Simulation summary

Ru(0001) (clean), band of the antisymmetric Ru-O stretch of O bonded to three Ru (2 modes per cell) at the reacting site after the step OMe* → O* + CH3* (earlier: OMe is adsorbed alone), 1.0 nm² supercell
functional: r2SCAN+rVV10
remark: the product may have lower forms
bond length averaged over the stretching bonds: 1.993 Å
Cartesian force constant of the bonded pair projected onto the bond axis: 9.4 eV/Å²

hydroxylated monoclinic HfO2(-111), with 2.3 terminal OH and 2.3 bridging OH per nm², band of the Hf-O stretch of OH bonded to two Hf (the lower in wavenumber of 2 such; one mode per cell) at the reacting site before the step O-H* + O-HfCl3* → (O)2HfCl2* + HCl (earlier: HfCl4 binds at O-H and loses Cl as HCl), 1.3 nm² cell
functional: r2SCAN+rVV10
bond length averaged over the stretching bonds: 2.146 Å
Cartesian force constant of the bonded pair projected onto the bond axis: 6.4 eV/Å²

Al2O3(0001) (α phase, bare surface), band of the antisymmetric Al-O stretch of O bonded to three Al and Hf (mixed with the Al-O stretch of O bonded to three Al and Hf; Hf-O stretch of O bonded to three Al and Hf; the lower in wavenumber of 2 such; one mode per cell) at the reacting site before the step HfCl3* → HfCl2* + Cl* (earlier: HfCl4 dissociates at its bond to Cl), 1.4 nm² supercell
functional: DFT-PBEsol
remark: other bonds also changed, which the equation doesn't show
bond length averaged over the stretching bonds: 1.831 Å

hydroxylated m-ZrO2(001) with 7.5 bridging OH/nm², band of the symmetric C-H stretch of CH3 bonded to Si (3 modes per cell) at the reacting site after the step O-H* + SiMe3(NMe2) → O-SiMe3* + HNMe2, 1.1 nm² supercell
functional: rev-vdW-DF2
remark: the product may have lower forms
bond length averaged over the stretching bonds: 1.103 Å

amorphous Si3N4 with 4.3 NH2 and 4.3 NH per nm², band of the antisymmetric N-H stretch of NH2 bonded to Si (the lower in wavenumber of 2 such; one mode per cell) at the reacting site after the step N-H* + SiMe3(NMe2) → N-SiMe3* + HNMe2, 1.2 nm² cell
functional: r2SCAN+rVV10
remark: one small patch, and a learned potential made the glass; the product may have lower forms
bond length averaged over the stretching bonds: 1.015 Å
Cartesian force constant of the bonded pair projected onto the bond axis: 40.8 eV/Å²

amorphous InGaZnO4 with 6.9 OH per nm², band of the Si-H stretch of SiH3 bonded to O (the 3rd highest in wavenumber of 3 such; one mode per cell) at the reacting site before the step O-H* + O-SiH3* → (O)2SiH2* + H2 (earlier: SiH3(NiPr2) binds at O-H and loses NiPr2 as HNiPr2), 1.2 nm² cell
functional: DFT-PBEsol
remark: one small patch, and a learned potential made the glass
bond length averaged over the stretching bonds: 1.517 Å

α-cristobalite SiO2(101) with a single-silanol density of 4.9 nm⁻², band of the Si-O stretch of O bonded to Hf and Si (mixed with the Hf-O stretch of O bonded to Hf and Si; one mode per cell) at the reacting site before the step O-HfCl3* + H2O2 → O-HfCl2(OOH)* + HCl (earlier: HfCl4 binds at O-H and loses Cl as HCl), 1.6 nm² supercell
functional: DFT-PBEsol
bond length averaged over the stretching bonds: 1.629 Å

clean Si(001)-(2×1) surface, band of the symmetric Si-Cl stretch of Cl bonded to Si (one mode per cell) at the reacting site after the step SiH2Cl2(g) → SiHCl2* + H* (at the two atoms of one dimer (bare Si and bare C)), 2.4 nm² supercell
functional: DFT-PBEsol
remark: the product may have lower forms
bond length averaged over the stretching bonds: 2.059 Å